DFT results

Ta$_3$W(015) surface in Immm / r2SCAN meta-GGA / work function: 4.07 eV
LaAg4Ga2 in Cmmm, (131) surface / DFT (PBEsol) / work function: 4.05 eV
Pd$_5$ZnAl$_2$(041) surface in Pbam / r2SCAN+rVV10 / work function: 4.82 eV
BaFe$_2$Al$_9$(20-21) surface in P6/mmm / r2SCAN meta-GGA / work function: 3.97 eV
MnNi$_5$As(001) surface in P4/mmm / r2SCAN meta-GGA / work function: 5.07 eV
Ni2Ge in P63/mmc, (10-12) surface, no spin / r2SCAN meta-GGA / work function: 4.83 eV
Rh$_3$ZnAl$_2$(103) surface in P4/mmm / r2SCAN meta-GGA / work function: 4.72 eV
Sc$_8$RuAg$_2$(40-3) surface in C2/m / r2SCAN meta-GGA / work function: 3.13 eV
La$_4$Zn$_2$O(105) surface in I4/mmm / r2SCAN+rVV10 / work function: 2.80 eV
MgNiIn$_4$(101) surface in P4/mmm, nonmagnetic calculation / r2SCAN+rVV10 / work function: 4.10 eV
KAu$_3$Cd$_2$(311) surface in Cmcm / r2SCAN meta-GGA / work function: 3.79 eV
perovskite SrOsO$_3$(100) surface in Pnma / r2SCAN meta-GGA / work function: 4.73 eV
Sc$_2$SbS(102) surface in Pnma / r2SCAN meta-GGA / work function: 3.48 eV
Zr4MoN4 in I4/m, (100) surface / r2SCAN meta-GGA / work function: 2.96 eV
HfZr in P-6m2, (11-23) surface / r2SCAN meta-GGA / work function: 3.57 eV
Li$_5$Mg$_2$Ag$_5$(311) surface in C2/m / r2SCAN meta-GGA / work function: 3.57 eV